formula; space group; method; volume per atom [Å^3/atom]
Bi4SeS5; #6; SevenNet-l3i5+D3(BJ) (machine-learned potential); 25.6
SnGeSi4O12; #5; MACE-MPA-0 (machine-learned potential); 14.3